DFT results

MACE-MPA-0 (machine-learned potential) run on ordered LiTa0.5Nb0.5O3 [R3, #146] finished: enthalpy of mixing ΔH_mix from the R3c end members LiNbO3 and LiTaO3 = -5.429 meV/atom